r2SCAN predicts that V6MnFe3 [R-3m] has a computed VBM–CBM gap of 0.00 eV.

G₀W₀@r2SCAN predicts that Pt3Se4 [R-3m] (start: r²SCAN) has an excited-electron lifetime at 2 eV from one-shot GW of 6.9 fs, an electron λ_inel (2 eV, G₀W₀) of 2.4 nm, a quasihole lifetime at 2 eV from one-shot GW of 7.9 fs, a hot-hole inelastic mean free path λ_h at 2 eV from one-shot GW of 2.2 nm and an electron λ_inel (5 eV, G₀W₀) of 1.1 nm.

G₀W₀@r2SCAN, with spin-orbit coupling where it matters, averaged at 300 K predicts that Zn3In2As2Se2S [Imm2] (start: r²SCAN, carriers: electrons) has an average electron effective mass (G0W0) of 0.10 m₀.

Boltzmann equation in r2SCAN+rVV10 gives InTe [R3m] (temperature: 300) an isotropically averaged lattice contribution to the thermal conductivity at 300 K (vdW-corrected r2SCAN) of 5.3 W/m-K, a lattice contribution to the thermal conductivity along the least conducting axis at 300 K, calculated by solving the BTE with the r²SCAN functional of 1.13 W/m-K, a r2SCAN Boltzmann-transport lattice thermal conductivity anisotropy (highest/lowest direction) at 300 K of 6.52, a r2SCAN Boltzmann-equation mean phonon linewidth relative to frequency at 300 K of 1.10 % and a relative coherence contribution to the lattice thermal conductivity at 300 K (BTE, r2SCAN) of 0.00 %. When InTe (I4/mcm) is measured, the thermal conductivity is 0.5 W/(m K) (300 K, lattice part, approximate).